At the AM05 level, a neutral Y-on-Pd antisite (Y<sub>Pd</sub>) in orthorhombic Y-Pd-Au-Al compound Y<sub>2</sub>PdAuAl<sub>4</sub> in No. 38 (32-atom host supercell, chemical potentials taken from the elemental phases) (remark: doubtful: it includes the strain energy of another functional's geometry) shows a formation enthalpy of 3.97 eV.
According to M06-SX, chalcopyrite silver indium ditelluride has a calculated maximum gap around the Fermi energy of 1.119 eV and a calculated E<sub>gap</sub> (HOMO-LUMO) of 1.119 eV. When it is measured, the band gap is 0.96 eV (chalcopyrite).
At the HSEsol level, monoclinic In<sub>3</sub>GaPAs<sub>3</sub> (010) in No. 8 (thickness t = 8.4 Å) shows an electron affinity χ of 3.81 eV.
According to HSE06, substitutional Hf on the Ni site (Hf<sub>Ni</sub>) in L12 Ni<sub>3</sub>Fe in No. 221 (1-in-24 replacement) (remark: doubtful) has a net spin magnetization integrated over the cell of 43.1 μ_B.
At the HSE06 level, As substituting for Se in FrScSe2 in P63/mmc (1 in 16) shows a calculated maximum gap around the Fermi energy of 1.003 eV, a calculated E<sub>gap</sub> (HOMO-LUMO) of 0.420 eV, a net spin magnetization integrated over the cell of 1 μ_B and a highest spin magnetic moment among all atomic sites of 0.302 μ_B.
According to TM, a neutral Sb-on-In antisite in a sheet of InSbSe3 (35-atom cell, from the pure elements) (remark: doubtful: it includes the strain energy of another functional's geometry) has a formation enthalpy of 0.70 eV.
According to r2SCAN+D3(BJ)+SOC, orthorhombic La-Y-In compound La<sub>5</sub>YIn<sub>6</sub> (001) in No. 71 (thickness t = 8.2 Å) has a density of electronic states g(E) within roughly 0.2 eV on either side of the Fermi level of 1.064 states/eV per atom.
At the PET-OMAD-S (machine-learned potential) level, a neutral vacant Mg site (Va<sub>Mg</sub>) in tetragonal Mg-Rh-In compound MgRh<sub>2</sub>In in No. 123 (32-atom host supercell, chemical potentials taken from the elemental phases) shows a formation enthalpy of 3.39 eV.
At the HSE06+D3(BJ) level, VSnS4 in C2/m (remark: doubtful: the cells may be in different spin or electronic states, so their differences needn't come from the stated change) shows a highest spin magnetic moment among all atomic sites of 1.204 μ_B.
According to r2SCAN, tetragonal Ca-Mg-Ag-Au compound CaMgAg<sub>4</sub>Au in No. 119 has a density of 8.373 g/cc, a mean nearest-neighbour distance of 2.801 Å, a unit-cell parameter a of 7.148 Å, a cell length c of 5.378 Å, a mean separation ⟨d⟩ between silver and its 10 closest neighbors of 2.948 Å and a mean separation ⟨d⟩ between gold and its 10 closest neighbors of 2.871 Å.
At the PBEsol level, orthorhombic Mg-Zr-Sc compound Mg<sub>3</sub>Zr<sub>3</sub>Sc in No. 63 shows a volume per atom of 22.4 Å3/atom.
According to SG4, the (100) surface of Sc2NiIn2Sn4 in Cmmm (8.5 Å film) (remark: doubtful: it includes the strain energy of another functional's geometry) has a γ<sub>surf</sub> of 1.09 J m⁻².
According to HSE06, WZ gallium monoarsenide has a calculated maximum gap around the Fermi energy of 1.452 eV and a calculated E<sub>gap</sub> (HOMO-LUMO) of 1.452 eV. In the lab, GaAs (phase not stated) shows a band gap of 1.42 eV (298 K, direct, intrinsic).
At the mBEEF level, rhombohedral Pd-Ni compound PdNi<sub>6</sub> in No. 166 (remark: doubtful: it includes the strain energy of another functional's geometry) shows a formation energy of 0.04 eV per atom.
According to SOGGA, orthorhombic CdGaNO (100) in No. 29 (thickness t = 11.6 Å) has an E<sub>vac</sub> − E<sub>VBM</sub> of 5.30 eV.
At the r2SCAN+SOC level, the (010) surface of Y6GeTe3Se2 in C2/m (18.6 Å film) (remark: doubtful: it includes the strain energy of another functional's geometry) shows a γ<sub>surf</sub> of 0.82 J m⁻².
At the HISS level, a neutral vacant Ge site (Va<sub>Ge</sub>) in orthorhombic Zr<sub>3</sub>Ge<sub>2</sub>SiN<sub>8</sub> in No. 44 (28-atom supercell) (remark: doubtful: the cell, or its vacuum, may be too small for this result) shows a calculated maximum gap around the Fermi energy of 2.792 eV and a calculated E<sub>gap</sub> (HOMO-LUMO) of 2.792 eV.
According to PET-OMat-S (machine-learned potential), orthorhombic Ti-W compound Ti<sub>3</sub>W (001) in No. 63 (thickness t = 6.6 Å) has a γ<sub>surf</sub> of 1.77 J m⁻².
At the LDA level, a neutral vacant Hf site (Va<sub>Hf</sub>) (15-fold site) in orthorhombic Hf-Co compound Hf<sub>3</sub>Co in No. 63 (24-atom supercell) shows a density of electronic states g(E) within roughly 0.4 eV on either side of the Fermi level of 1.123 states/eV per atom.
According to PBEsol, the (100) surface of Pb4CdTe5 in C2/m (7.7 Å film) has a γ<sub>surf</sub> of 0.46 J m⁻².
According to r2SCAN, tetragonal Zr-Ti-Pd compound ZrTiPd in No. 123 has a density of electronic states g(E) within roughly 0.2 eV on either side of the Fermi level of 0.699 states/eV per atom.
At the HSE06 level, a (010)-oriented surface of monoclinic barium copper chromium telluride (BaCuCrTe<sub>3</sub>) in No. 11 (thickness t = 10.5 Å) shows a highest spin magnetic moment among all atomic sites of 3.528 μ_B.
At the r2SCAN+rVV10 level, Fe substituting for Ga in alpha-AgGaO2 in R-3m (1 in 13) shows a substitution energy of 1.41 eV.
At the HISS level, the (110) surface of Hf4ZrC2N3 in I4mm (6.8 Å film) shows a density of electronic states g(E) within roughly 0.2 eV on either side of the Fermi level of 0.175 states/eV per atom.